Crystal  Symmetry  System  Method  Computed band gap [eV]
Nb<sub>2</sub>W<sub>3</sub>Mo<sub>2</sub>  C2/m, no. 12  (001)-oriented surface, 14.0 Å thin film  LDA  0.00